## gas-phase dissociative ionization e⁻ + InMe(AsH3) → InMe + AsH3⁺ + 2 e⁻
r2SCAN-D4//ωB97X-D3(BJ) results
remark: not checked against measurements
thermodynamic threshold (T = 0 K): 9.85 eV

## gas-phase electron–BI2 collision process yielding the BI⁺ fragment ion, a neutral I atom and 2 free electrons
r2SCAN-D4//ωB97X-D3(BJ) results
remark: not checked against measurements
thermodynamic threshold (T = 0 K): 11.45 eV

## the gas-phase dissociative electron attachment e⁻ + ZnO → Zn + O⁻
CCSD(T)//ωB97X-D3(BJ) results
remark: not checked against measurements; the neutral has a lower form
thermodynamic threshold (T = 0 K): -0.33 eV

## the gas-phase dissociative electron attachment e⁻ + WF5(NEtMe) → WF4(NEtMe) + F⁻
ωB97M-V//ωB97X-D3(BJ) results
remark: not checked against measurements
thermodynamic threshold (T = 0 K): 1.02 eV

## I-loss channel forming Co(CO)2⁻ in DEA to gaseous CoI(CO)2
ωB97M-V//ωB97X-D3(BJ) results
remark: not checked against measurements; a ground state's spin is unsure; spin-contaminated
thermodynamic threshold (T = 0 K): 2.06 eV

## the gas-phase ion-pair formation e⁻ + NOI → NI⁺ + O⁻ + e⁻
r2SCAN-D4//ωB97X-D3(BJ) results
remark: not checked against measurements
thermodynamic threshold (T = 0 K): 13.98 eV

## gas-phase dissociative electron attachment e⁻ + GeMe2(CF3) → GeMe(CF3)⁻ + CH3
r2SCAN-D4//ωB97X-D3(BJ) results
remark: not checked against measurements
thermodynamic threshold (T = 0 K): 0.52 eV

## the gas-phase ion-pair formation e⁻ + AlH2(NEtMe2) → AlH(NEtMe2)⁺ + H⁻ + e⁻
CCSD(T)//ωB97X-D3(BJ) results
remark: not checked against measurements
thermodynamic threshold (T = 0 K): 7.92 eV

## the gas-phase dissociative ionization e⁻ + Mo(NtBu)2(NH2) → Mo(NtBu)(NH2) + NtBu⁺ (rearranged) + 2 e⁻
r2SCAN-D4//ωB97X-D3(BJ) results
remark: not checked against measurements
thermodynamic threshold (T = 0 K): 10.61 eV

## gas-phase dissociative ionization e⁻ + Te(iPr) → Te + iPr⁺ + 2 e⁻
CCSD(T)//ωB97X-D3(BJ) results
remark: not checked against measurements; a structure keeps a stray imaginary mode
thermodynamic threshold (T = 0 K): 9.46 eV

## gas-phase ion-pair formation e⁻ + Nb(NMe2)2 → Nb(NMe2)⁺ + NMe2⁻ + e⁻
ωB97M-V//ωB97X-D3(BJ) results
remark: not checked against measurements
thermodynamic threshold (T = 0 K): 9.01 eV

## gas-phase ion-pair formation e⁻ + SiMe3(CH2Ph) → SiMe3⁺ + CH2Ph⁻ + e⁻
PBE0-D3(BJ)//ωB97X-D3(BJ) results
remark: not checked against measurements
thermodynamic threshold (T = 0 K): 8.70 eV

## gas-phase dissociative ionization e⁻ + Ti(NH2)3(NMe2) → Ti(NH2)3 + NMe2⁺ + 2 e⁻
B2GP-PLYP-D3(BJ)//ωB97X-D3(BJ) results
remark: not checked against measurements; a ground state's spin is unsure; the ion is taken intact, though it has a lower isomer
thermodynamic threshold (T = 0 K): 12.19 eV

## H-loss channel giving CHCHCN⁻ in DEA to gaseous CH2=CHCN, parent molecule: acrylonitrile
ωB97M-V//ωB97X-D3(BJ) results
remark: not checked against measurements
thermodynamic threshold (T = 0 K): 2.89 eV

## the gas-phase dissociative electron attachment e⁻ + GeCl2(OH)2 → GeCl(OH)2 + Cl⁻
PBE0-D3(BJ)//ωB97X-D3(BJ) results
remark: not checked against measurements
thermodynamic threshold (T = 0 K): 0.40 eV

## OH⁻ formation from gaseous IrO(OH) by electron-induced ion-pair dissociation, leaving IrO⁺
B2GP-PLYP-D3(BJ)//ωB97X-D3(BJ) results
remark: not checked against measurements
thermodynamic threshold (T = 0 K): 12.39 eV

## the gas-phase dissociative electron attachment e⁻ + Te(iPr)Cl → TeCl⁻ + iPr
ωB97M-V//ωB97X-D3(BJ) results
remark: not checked against measurements
thermodynamic threshold (T = 0 K): -0.23 eV

## gas-phase dissociative electron attachment e⁻ + SeH(iPr) → SeH + iPr⁻
PBE0-D3(BJ)//ωB97X-D3(BJ) results
remark: not checked against measurements
thermodynamic threshold (T = 0 K): 2.90 eV

## gas-phase PdO⁺ production via e⁻ + PdO(OH) → PdO⁺ + OH + 2e⁻
B2GP-PLYP-D3(BJ)//ωB97X-D3(BJ) results
remark: not checked against measurements
thermodynamic threshold (T = 0 K): 11.69 eV

## gas-phase dissociative electron attachment e⁻ + HfCl3(NEt2) → HfCl2(NEt2)⁻ + Cl
B2GP-PLYP-D3(BJ)//ωB97X-D3(BJ) results
remark: not checked against measurements
thermodynamic threshold (T = 0 K): 4.54 eV

## the gas-phase dissociative ionization e⁻ + GaFI → GaI⁺ + F + 2 e⁻
PBE0-D3(BJ)//ωB97X-D3(BJ) results
remark: not checked against measurements
thermodynamic threshold (T = 0 K): 12.26 eV

## the gas-phase dissociative electron attachment e⁻ + aniline → C6H6N⁻ (SMILES [NH]c1ccccc1) + H
PBE0-D3(BJ)//ωB97X-D3(BJ) results
remark: not checked against measurements
thermodynamic threshold (T = 0 K): 2.28 eV

## the gas-phase dissociative ionization e⁻ + CrOBr2 → CrOBr⁺ + Br + 2 e⁻
PBE0-D3(BJ)//ωB97X-D3(BJ) results
remark: not checked against measurements; a ground state's spin is unsure
thermodynamic threshold (T = 0 K): 12.13 eV

## gas-phase dissociative ionization e⁻ + MoCl(OMe) → MoCl⁺ + OCH3 + 2 e⁻
PBE0-D3(BJ)//ωB97X-D3(BJ) results
remark: not checked against measurements
thermodynamic threshold (T = 0 K): 11.54 eV